DFT results

Al$_{2}$InSc$_{3}$N$_{6}$ (#12), neutral point defect $\mathrm{v_{Sc}}$ (site 2 of 2), 36-atom cell, μ$_{i}$ = μ$_{i}$(pure element) by HSE06 hybrid DFT (remark: doubtful: it includes the strain energy of another functional's geometry) => formation energy 10.36 eV
TiWSiGe$_{3}$ (#5), neutral point defect $\mathrm{v_{W}}$, supercell size: 36 atoms by rev-vdW-DF2 => density of states within about 0.4 eV of the Fermi level 0.397 states/eV per atom
NiBa$_{4}$ (#43), neutral point defect $\mathrm{H_{i}}$, supercell size: 30 atoms by HSE06 hybrid DFT => density of states within about 0.4 eV of the Fermi level 0.729 states/eV per atom
ordered In$_{0.2}$Al$_{0.8}$P$_{0.4}$As$_{0.6}$ (#44), point defect $\mathrm{Cd_{Al}}$ (site 1 of 4), substituted fraction x = 1/12 by mBEEF => calculated widest gap near the Fermi level 1.703 eV, calculated gap between filled and empty levels 0.000 eV
ordered Ba$_{2}$AuAs$_{0.5}$P$_{0.5}$ (#10) by r2SCAN meta-GGA => lattice constant a 8.105 Å, lattice constant b 4.761 Å, lattice constant c 8.247 Å
Ag4Al5 (I4/mmm), (100) surface, 12.8 Å film by EAM (force field) => surface energy 1.12 J/m2
OsK$_{2}$RbO$_{4}$(100) surface (#119), 9.5 Å thick layer by r2SCAN+rVV10 => largest spin moment on one atom 0.574 μB
Pt$_{2}$CoHf(100) surface (#139), 3.9 Å thick layer by r2SCAN meta-GGA (remark: doubtful: it includes the strain energy of another functional's geometry) => surface energy 2.41 J/m2
CuBSSe (#24), point defect $\mathrm{Br_{S}}$, substituted fraction x = 1/8 by HSE06 hybrid DFT => calculated widest gap near the Fermi level 1.479 eV, calculated gap between filled and empty levels 0.000 eV
SrAgIn2 (R-3m), (11-20) surface, 9.3 Å film by optPBE-vdW => density of states within about 0.2 eV of the Fermi level 0.590 states/eV per atom
Mo$_{3}$Ta$_{2}$(110) surface (#123), 4.5 Å thick layer by r2SCAN meta-GGA => surface energy 2.99 J/m2
Ag7In (Fm-3m), Pb substituting for In, 1 in 4 by r2SCAN meta-GGA (remark: doubtful) => substitution energy 0.78 eV
Sr2Pd (I4/mcm), (100) surface, 11.1 Å film by HISS => calculated band gap 0.00 eV
InPd$_{2}$Hf, (110) surface slab, ca. 10 Å thick, outermost indium exchanged for tin by GGA-PBEsol => work function 4.23 eV
Ni$_{4}$PdCo$_{2}$ (#166) by r2SCAN meta-GGA => formation energy 0.07 eV/atom
Ag$_{9}$Mg$_{2}$Sr (#12), point defect $\mathrm{In_{Ag}}$ (site 1 of 3), substituted fraction x = 1/27 by GGA-PBEsol => density of states within about 0.4 eV of the Fermi level 0.357 states/eV per atom
trirutile NiSb$_{2}$O$_{6}$(100) surface, 9.3 Å thick layer by r2SCAN meta-GGA => surface energy 1.48 J/m2
Al$_{2}$Au$_{2}$U(110) surface (#67), 4.3 Å thick layer by PBEsol+SOC (remark: not the ground state) => density of states within about 0.2 eV of the Fermi level 1.729 states/eV per atom, largest spin moment on one atom 2.199 μB, largest orbital moment on one atom, in size 3.391 μB
SnPb$_{4}$Se$_{2}$Te$_{3}$ (#44), neutral point defect $\mathrm{v_{Te}}$ (site 3 of 3), 30-atom cell, μ$_{i}$ = μ$_{i}$(pure element) by HSE06 hybrid DFT => formation energy 2.18 eV
CaYPt4Sn2 (P-6m2), Au substituting for Pt (next to 3 Ca, 4 Pt, 3 Sn and 1 Y), 1 in 16 by HSE06 hybrid DFT => density of states within about 0.4 eV of the Fermi level 0.384 states/eV per atom
Ag$_{3}$PS$_{4}$ (#31), point defect $\mathrm{Ge_{Ag}}$ (site 1 of 2), substituted fraction x = 1/12 by PET-OMat-S+D3(BJ) (machine-learned potential) => substitution energy 0.73 eV
Zr$_{5}$Ge$_{3}$N (#193), point defect $\mathrm{P_{N}}$, substituted fraction x = 1/4 by r2SCAN meta-GGA => substitution energy 1.50 eV
Ga$_{5}$Cd$_{3}$Mg (#42) by WC => density of states within about 0.4 eV of the Fermi level 0.378 states/eV per atom
WPt2Cu (P4/mmm), neutral W-on-Cu antisite, 32-atom cell, from the pure elements by N12 (remark: doubtful: it includes the strain energy of another functional's geometry) => formation energy 1.32 eV